Simulation summary

| crystal | symmetry | case | theory | remark | formation energy [eV] |
|---|---|---|---|---|---|
| K2O6RuSc | Fm-3m, no. 225 | neutral O vacancy (V_O), 40-atom cell, μ_i = μ_i(pure element) | SevenNet-l3i5 (machine-learned potential) | - | 0.00 |
| La2Pt2Y | P4/mbm, no. 127 | neutral antisite Y on the Pt sublattice (Y_Pt), 30-atom cell, μ_i = μ_i(pure element) | vdW-DF-cx | doubtful: it includes the strain energy of another functional's geometry | 3.47 |
| ordered ZnS0.375Se0.375Te0.25 | P3m1, no. 156 | neutral Zn vacancy (V_Zn) (site 4 of 8), 48-atom cell, μ_i = μ_i(pure element) | PET-OMat-S (machine-learned potential) | - | 2.66 |
| NaBaGaF6 | P312 | neutral Cu interstitial, 27-atom cell, from the pure elements | GGA-PBEsol | - | 3.13 |
| NbRu6Ta5 | C2/m, no. 12 | neutral Ru vacancy (V_Ru) (next to 2 Nb, 5 Ru and 6 Ta), 24-atom cell, μ_i = μ_i(pure element) | MS2 | doubtful: it includes the strain energy of another functional's geometry | 2.80 |
| La2O2Zn | I4/mmm, no. 139 | neutral Zn vacancy (V_Zn), 25-atom cell, μ_i = μ_i(pure element) | MACE-MPA-0 (machine-learned potential) | - | 0.33 |
| Cu2Mg4Ni | R-3m, no. 166 | neutral antisite Mg on the Ni sublattice (Mg_Ni), 28-atom cell, μ_i = μ_i(pure element) | PET-OMat-S (machine-learned potential) | - | 0.60 |
| ordered In0.125Ga0.375Al0.5N | P1, no. 1 | neutral antisite Al on the Ga sublattice (Al_Ga) (site 2 of 3), 32-atom cell, μ_i = μ_i(pure element) | SCAN+rVV10 | doubtful: it includes the strain energy of another functional's geometry | -2.08 |
| AgMn2Pd9 | P4/mmm, no. 123 | neutral Mn vacancy (V_Mn), 48-atom cell, μ_i = μ_i(pure element) | BEEF-vdW | doubtful: it includes the strain energy of another functional's geometry | 1.99 |
| RuCo3Si8 | Fmmm | neutral Ru-on-Si antisite, 24-atom cell, from the pure elements | GGA-PBEsol | - | 0.89 |
| Ru2NiB2 | P4/mbm | neutral H interstitial, 40-atom cell, from the pure elements | DFT-LDA | doubtful: it includes the strain energy of another functional's geometry | 0.10 |
| Sn2TaTi3 | P-3m1, no. 164 | neutral Ta vacancy (V_Ta), 54-atom cell, μ_i = μ_i(pure element) | SevenNet-0 (machine-learned potential) | - | 0.73 |